We ran LAK on r²SCAN geometries on an O atom (bonded to 2 In and 1 Ga; 3.01 Å from the defect) at an O vacancy holding one H (charge +1; as H on metal; the missing O was bonded to 2 In and 2 Ga; nearest metals Ga at 1.8 Å, Ga at 2.6 Å, In at 2.7 Å, Ga at 3.5 Å and Ga at 3.5 Å) in amorphous In-Ga oxide (In:Ga = 2:1) (remark: such values missed their lab check; a learned potential made the glass; includes a lasting rearrangement of the glass) and found that its quadrupole coupling C_Q of ¹⁷O is 5.48 MHz.

We ran r2SCAN on an O atom (bonded to 1 In, 1 Ga and 2 Zn; 3.59 Å from the defect) at interstitial H (charge -1; as a hydroxyl; nearest metals Zn at 2.4 Å, Ga at 2.4 Å, In at 2.7 Å, Zn at 2.8 Å and Zn at 2.8 Å) in amorphous In-Ga-Zn-O (In:Ga:Zn = 1:3:2) (remark: such values missed their lab check; a learned potential made the glass; metals trap two of the electrons, and in HSE06 such forms are almost never as stable as charge +1) and found that its quadrupole coupling C_Q of ¹⁷O is -2.83 MHz and its field-gradient asymmetry η is 0.67.